Calculated properties

- layer of atomic fluorine on the (100) surface of rhodium, 5.2 F atoms per nm²: RPBE on rescaled rev-vdW-DF2 geometries (remark: the same calculation in rev-vdW-DF2 missed its lab check on pure metals) mean adsorption energy per F atom (F taken from gaseous HF minus ½ H2, negative if exothermic) 0.10 eV